formula  space group  functional  remark  energy of mixing ΔE_mix (reference states: YScTa₂O₈ and YLuTa₂O₈, both in space group C2) [meV per atom]
monoclinic LuO₁₆ScTa₄Y₂  #5  HSE  doubtful: it includes the strain energy of another functional's geometry  1.420